Computed values

| formula | system | theory | remark | Bader effective charge of titanium in the ground state [e] | net Bader charge of the core-ionized titanium atom, core-hole charge included [e] |
|---|---|---|---|---|---|
| clean TiN(100) surface | surface Ti atom (bonded to 5 N, and to C of the adsorbate; level with the adsorbate-free surface's top heavy atom) beside reacted hexafluorobutadiene (split into C4F5 (on Ti) and F (on Ti)), coverage = 0.86/nm2 | r2SCAN on r2SCAN+rVV10 geometries | other products may be lower | 1.90 | 1.52 |